DFT results

| Compound | Symmetry | System | Method | Volume [Å³/atom] |
|---|---|---|---|---|
| SnSi4C5 | P3m1 | +3% uniaxial strain along [1-100] | GFN1-xTB (tight binding) | 12 |
| ordered CoGe₀.₂₅Si₀.₇₅ | R3, #146 | - | DFT (LDA) | 11 |
| Al4PSbAs2 | I-4 | +1.6% biaxial strain in the (110) plane | DFT-r2SCAN | 24 |
| Cu₄HN | P4̄3m, #215 | -2.4% equibiaxial strain in (001) | PET-OMat-S (machine-learned potential) | 11 |